DFT results

transition-state theory on r2SCAN+rVV10 predicts that the reaction PH3(g) + H* → PH2* + H2(g) (exchange with a surface group; the two bonds swap partners) at a surface Si atom on H-covered Si(001)-2×1, strained by −1.5% in its plane (A = 2.29 nm² per surface cell) (remark: not checked against measurements) has a log10 of the number of barrier crossings per second per free site from the gas at 1 Torr, 400 °C of -11.5, a log10 of the number of barrier crossings per second per free site from the gas at 1 Torr, 600 °C of -8.2, a log10 of the number of barrier crossings per second per free site from the gas at 1 Torr, 800 °C of -6.0 and a log10 of the number of barrier crossings per second per free site from the gas at 1 Torr, 1000 °C of -4.5. transition-state theory on rev-vdW-DF2//r2SCAN+rVV10 gives the reaction O-H* + Si(nPr)Cl3 → O-SiCl3* + C3H8 (first ligand exchange) on amorphous SiO2 with 4.1 OH/nm² (A = 1.45 nm² per surface cell) (remark: r2SCAN+rVV10 missed its lab check on barriers; one patch of a glass that a learned potential made) a log10 of the number of barrier crossings per second per free site from the gas at 1 Torr, 100 °C of -18.2, a log10 of the number of barrier crossings per second per free site from the gas at 1 Torr, 200 °C of -14.5, a log10 of the number of barrier crossings per second per free site from the gas at 1 Torr, 300 °C of -12.1, a log10 of the number of barrier crossings per second per free site from the gas at 1 Torr, 400 °C of -10.4, a log10[k(100 °C)/s⁻¹], starting from the adsorbed state of -14.2 and a log10[k(200 °C)/s⁻¹], starting from the adsorbed state of -8.7.